First-principles data

With r²SCAN+rVV10, we obtain for the reaction [C2H3O2]* + Mo(NtBu)2(NMe2)2 → NMe2* + [C2H3O2]Mo(NtBu)2(NMe2) (Mo(NtBu)2(NMe2)2 = bis(tert-butylimido)bis(dimethylamido)molybdenum) at a full inhibitor layer of acetic acid (bound by AcOH + NH2* → C2H3O2* + NH3; 4.3 per nm²) on amorphous Si₃N₄, surface groups: 4.3 NH₂/nm² + 4.3 NH/nm² (simulation cell cross-section 1.16 nm²) (remark: an unconfirmed saddle; one patch of a glass that a learned potential made; other bonds change too; the slab has a lower form) a reacting Mo···O separation at the transition state of 2.17 Å, a reacting N···Si separation at the transition state of 1.85 Å, a reacting Mo···N separation at the transition state of 2.41 Å and a reacting O···Si separation at the transition state of 2.21 Å.
Calculations on the reaction [CHO2]* + MoO2Cl2 → Cl* + [CHO2]MoO2Cl at a full inhibitor layer of HCOOH (bound by HCOOH + OH* → CHO2* + H2O; 4.1 per nm²) on a-SiO₂ with a surface OH coverage of 4.1 per nm² (simulation cell cross-section 1.45 nm²) with r²SCAN+rVV10 (remark: an unconfirmed saddle; one patch of a glass that a learned potential made; the slab has a lower form) yield a reacting Mo···O separation at the transition state of 2.30 Å, a reacting Cl···Si separation at the transition state of 2.51 Å, a reacting Mo···Cl separation at the transition state of 2.46 Å and a reacting O···Si separation at the transition state of 1.77 Å.
With r²SCAN+rVV10, we obtain for the reaction Mo(CO)6 → Mo(CO)5* + CO at a full inhibitor layer of ethanol (bound by EtOH + OH* → C2H5O* + H2O; 5.4 per nm²), less one molecule per cell, on a-Al₂O₃ with a surface OH coverage of 7.2 per nm² (simulation cell cross-section 1.11 nm²) (remark: an unconfirmed saddle; one patch of a glass that a learned potential made; the slab has a lower form) a reacting Mo···O separation at the transition state of 2.67 Å and a reacting Mo···C separation at the transition state of 2.63 Å.